Simulation summary

We ran HSE12s on Ag5AuCu2 (space group I4/mmm, #139) and found that its calculated band gap is 0.00 eV.
When HfPt2S2Se4 (space group P3m1, #156) is calculated with rVV10, the lowest ω_opt(Γ) (< 0 if imaginary) is 22.01 cm^-1.
We ran PBEsol on Ca2GeSe4Sn (space group P2/m, #10) (-2.25% biaxial strain in the (001) plane, other dimensions held) and found that its energy relative to the unstrained structure is 10.07 meV per atom and its average in-plane stress (tensile positive) is -2.991 GPa.
When LaMnFeGe2 (space group I-4m2) is calculated with PBEsol, the average volume per atom is 17.2 Å³ per atom.
We ran BLYP on Cl4Li2Mg (space group Cmmm, #65) and found that its ε∞ (isotropic average) is 2.810 and its mean long-wavelength refractive index is 1.676.
When Al3As2InSb2 (space group R3m, #160) (at 1.5 GPa) is calculated with HSE06 (remark: without LO-TO splitting), the highest Γ-point phonon frequency is 378 cm^-1.
When BaSe2Te (space group P4mm, #99) (-1% biaxial strain in the (001) plane) is calculated with BEEF-vdW (remark: doubtful: the k-points may have missed a band edge, or a crossing of bands), the N(E) within ~0.2 eV of EF is 0.020 states/eV per atom.
We ran r2SCAN on AlGaNbTi (space group Pmmm, #47) (+2% biaxial strain in the (100) plane) and found that its lowest ω_opt(Γ) (< 0 if imaginary) is 167.2 cm^-1.
We ran SevenNet-0 (machine-learned potential) on HfPt8 (space group I4/mmm, #139) and found that its elastic modulus C44 is 43.43 GPa, its Poisson's ratio (Hill) is 0.433, its polycrystalline longitudinal sound velocity is 3.657 km/s, its shear sound speed (polycrystalline) is 1.256 km/s and its ΘD (elastic) is 168.7 K.
We ran PET-OMat-S (machine-learned potential) on Ca2LaY (space group P4mm) and found that its compression modulus is 22 GPa.
We ran HSE06 on Rb2SrCd2S4 (space group C2/m) and found that its calculated minimum direct band gap is 2.776 eV.
When Cd3Zn3S2Se4 (space group P3m1) is calculated with PET-OMat-S (machine-learned potential) (remark: without LO-TO splitting), the highest Γ-point phonon frequency is 299 cm^-1.
When Te4Ti3Zr3 (space group Amm2, #38) (+1% uniaxial strain along [100]) is calculated with r2SCAN+D3(BJ), the longest center-to-vertex distance in the Ti coordination polyhedron is 3.626 angstrom and the mean transverse normal strain is -0.167 %.
When Li3VO4 (space group I-42m) is calculated with r2SCAN, the lowest ω_opt(Γ) (< 0 if imaginary) is 246.5 cm^-1, the ε∞ (isotropic average) is 3.080, the mean long-wavelength refractive index is 1.755 and the optical birefringence (extraordinary minus ordinary) is -0.002.
We ran HSE06 on AsBa4BiO (space group I4mm, #107) and found that its average volume per atom is 35.6 Å³ per atom.
When BaCa3O4 (space group Pm-3m, #221) is calculated with PBEsol, the calculated band gap is 2.12 eV.
We ran LDA on AlCu2V (space group Fm-3m, #225) and found that its N(E) within ~0.2 eV of EF is 0.987 states/eV per atom, its mean Fermi speed is 2.075 10⁵ m/s, its DOS spin polarization near EF is 65.28 % and its maximum site-projected spin moment is 1.070 μB.
We ran r2SCAN+D4 on SrCu2O2 (space group I41/amd) (-2% uniaxial strain along [001]) and found that its lowest ω_opt(Γ) (< 0 if imaginary) is 55.48 cm^-1, its ε∞ (isotropic average) is 5.610, its mean long-wavelength refractive index is 2.369 and its optical birefringence (extraordinary minus ordinary) is -0.050.
We ran r2SCAN0 on nickel orthosilicate spinel (+1.5% biaxial strain in the (111) plane) and found that its magnetization M is 0.57 μB/atom.
We ran r2SCAN on As8Ge4Mg3Zn (space group P1, #1) and found that its hole effective mass (harmonic mean over directions) is 0.201 mₑ, its maximum zone-centre vibrational frequency of the computational cell is 302.8 cm^-1 and its mixing energy relative to ZnGeAs2 and MgGeAs2 in the Pna21 structure is 6.290 meV per atom.
We ran LDA on AsSiTe2Zr2 (space group P-4m2, #115) (remark: without LO-TO splitting) and found that its highest Γ-point phonon frequency is 338 cm^-1.
We ran r2SCAN on HgInPSe (space group R3m, #160) and found that its average volume per atom is 27.4 Å³ per atom.
When CHf3Sn (space group Pm-3m, #221) is calculated with PBEsol, the lowest ω_opt(Γ) (< 0 if imaginary) is 108.6 cm^-1.
When Sr2RuAlO6 (space group Fm-3m) (+0.5% biaxial strain in the (001) plane) is calculated with HSE06 (remark: not the ground state), the maximum site-projected spin moment is 1.781 μB, the energy relative to the unstrained structure is 0.596 meV per atom and the average in-plane stress (tensile positive) is 1.668 GPa.